Simulation summary

| Formula | Space group | System | Method | Remark | Result |
|---|---|---|---|---|---|
| ZrSrO3 | Cmcm | -2.25% biaxial strain in the (001) plane, other dimensions held | DFT (PBEsol) | - | mean in-plane stress (negative in compression) -8.824 GPa |
| MnFePd3Ni3 | Pmmm | at 4.5 GPa | WC | - | net magnetic moment μ 1.20 μ_B/atom |
| GaBP2 | P3m1 | -1% uniaxial strain along [0001] | SCAN | - | atomic volume 15.8 Å³ per atom |
| CdCaPF | P4/nmm | - | DFT-LDA | - | atomic volume 17.1 Å³ per atom |
| GeSi5 | Pmma | -1.6% uniaxial strain along [010] | DFT (PBE) | - | computed direct band gap 0.540 eV |
| VZr2HfSe8 | P3m1 | - | rev-vdW-DF2 | - | formation enthalpy -1.16 eV atom⁻¹ |
| InBSBr4 | F-43m | - | PET-MAD-S 1.6 (machine-learned potential) | without LO-TO splitting | highest-frequency Γ mode without LO–TO splitting 600 1/cm |
| SnTiPb2O6 | Pmm2 | - | DFT (PBE) | - | unit-cell edge length a 4.034 angstrom; unit-cell parameter b 8.003 angstrom; lattice constant c 4.277 angstrom; crystal density 8.141 g/cm3; ⟨d_NN⟩ 2.065 angstrom; shortest bond length from O to its first coordination sphere 1.761 angstrom |